First-principles data

Formula  Symmetry  System  Theory  Remark  Result
Al2O7Si2  No. 15  point defect Mg_{Al}  DD-RSH-CAM  further charges may be stable  charge-state transition level (0/-) referenced to the VBM 3.26 eV; charge-state transition level (0/-) under the CBM 6.43 eV
CuMo3S4 (001) surface  No. 2  Cu-terminated, with S beneath  r2SCAN  -  average surface stress (fxx + fyy)/2 (positive in tension) -1.3 N/m
Ca4NiO6  No. 167  point defect H_{i}  r2SCAN with HSE06 band edges  -  zero-phonon line for hole capture in charge state 0 1.76 eV; lattice reorganization energy λ (h⁺ capture, initial q = 0) 0.86 eV; ⟨ħω⟩ (h⁺ capture, initial q = 0) 55 meV; lower bound on the electron–phonon coupling strength (Huang–Rhys S) for hole capture at defect charge 0 15.7; classical hole capture barrier (q = 0) 0.24 eV; PL peak position for radiative hole capture by the 0 charge state 0.90 eV
alpha-BaHfO8P2  -  point defect V_{P}^×, P-rich  r2SCAN  -  unrelaxed defect formation energy 17.32 eV; change in total magnetization 1 μ_B
Y4Hf3O12  P-1  interstitial O  r2SCAN with HSE06 band edges  -  no. of unpaired e⁻ (charge +2) 0.00; no. of unpaired e⁻ (charge +1) 1; no. of unpaired e⁻ (charge 0) 0.00; no. of unpaired e⁻ (charge -2) 0.00
α-aluminium oxide  -  Cu_{i}–La_{Al} complex  r2SCAN  the host may rearrange around La_Al–Cu_i(-1)  metastable charge-state transition level (0/-) referenced to the VBM 5.91 eV
CaNiO8P2Sr (01-1) surface  No. 2  terminated by 2 O, with O beneath, from the bulk band edges  HSE06  -  E_vac − E_CBM 2.45 eV
ordered Cd0.25Zn0.75Se  No. 215  point defect V_{Se}, in the growth that favours it most  r2SCAN with HSE06 band edges  -  defect formation energy at mid-gap 1.58 eV
P14Sr3  No. 14  -  r2SCAN  -  E above hull 3 meV atom⁻¹; cohesive energy (E_coh) 3.67 eV per atom; density 2.85 g/cm^3
Ba2InSn (100) surface  No. 11  Sn-terminated, with Ba beneath  r2SCAN  -  vacuum work function 2.94 eV
magnesium thioaluminate  No. 62  point defect V_{S}, site 8d at 0.16 0.5 0.24  r2SCAN with HSE06 band edges  further charges may be stable  no. of unpaired e⁻ (charge +2) 0.00; no. of unpaired e⁻ (charge 0) 0.00; no. of unpaired e⁻ (charge -1) 1
AlB2Rh5Sc2 (110) surface  No. 127  B-terminated, with 2 Rh (out of ScRh2) and 2 Al beneath  r2SCAN  -  vacuum work function 4.88 eV
ordered Sr0.25Ca0.75Te  No. 65  point defect H_{i}, in the growth that favours it most  r2SCAN+rVV10 with HSE06 band edges  -  defect formation energy at mid-gap 1.96 eV
lutetium tantalate  No. 88  point defect N_{O}  r2SCAN with HSE06 band edges  further charges may be stable  zero-phonon line for electron capture in charge state 0 4.21 eV; relaxation energy E_rel (electron capture, initial charge 0) 1.48 eV; mean phonon energy Eph for capture of an electron by the 0 charge state 50 meV; classical barrier for nonradiative electron capture in the 0 charge state 1.26 eV; photoluminescence peak energy for radiative recombination of a conduction-band electron with the defect in charge state 0 2.73 eV; 300 K emission peak width (FWHM) for capture of a CBM electron by the 0 charge state 0.74 eV
AgO5PSn  No. 15  point defect Ag_{i}  r2SCAN with HSE06 band edges  further charges may be stable  no. of unpaired e⁻ (charge +1) 0.00; no. of unpaired e⁻ (charge 0) 1
H3KO8S2 (001) surface  No. 14  H-terminated, with O (out of KO2), a half-occupied layer of S2O2, 2 O, H, O, H, O, O, S, KO (out of KO2) and H beneath, from the bulk band edges  HSE06  -  E_vac − E_CBM 0.52 eV
high-temperature trivanadium pentoxide (132) surface  -  V3O5-terminated, with V3O5 beneath  r2SCAN  -  average surface stress (fxx + fyy)/2 (positive in tension) 0.3 N/m
TiNiSi-type CoGeMn (101) surface  -  Ge-terminated, with Mn beneath  r2SCAN  -  Ge surface-atom displacement along the outward normal, referenced to the slab center 0.06 Å
Ba2NdO6Ru (001) surface  No. 12  terminated by a half-occupied layer of Nd, with O beneath, from the bulk band edges  r2SCAN  4f levels left out  ionization potential (IP) 2.42 eV
CaGe2Ir2 (001) surface  No. 139  Ge-terminated, with 2 Ir beneath  r2SCAN  -  vacuum work function 4.73 eV
zircon-type LuVO4  I41/amd  Zr on Lu's site  r2SCAN with HSE06 band edges  further charges may be stable  charge-state transition level (+/0) referenced to the VBM 3.66 eV; charge-state transition level (+/0) under the CBM 0.81 eV
Ba6Pd2Ge  Fmmm  -  r2SCAN+rVV10  -  layer thickness between outermost atomic planes 3.69 Å; basal spacing of the crystal 7.76 Å; closest atomic contact between neighboring layers 4.93 Å
B2Nb3Ru5 (100) surface  No. 127  Nb-terminated, with Ru beneath and, on the other side, B-terminated, with Ru beneath  r2SCAN  -  surface energy γ̄ (mean of top and bottom surfaces) 2.99 J/m^2; azimuthally averaged mean surface stress (tensile > 0) 2.5 N/m
oldhamite (calcium sulphide)  -  point defect Ca_{i}  HSE06  further charges may be stable  charge-state transition level (2+/+) referenced to the VBM 3.21 eV; charge-state transition level (2+/+) under the CBM 0.20 eV; charge-state transition level (+/0) referenced to the VBM 3.37 eV; charge-state transition level (+/0) under the CBM 0.05 eV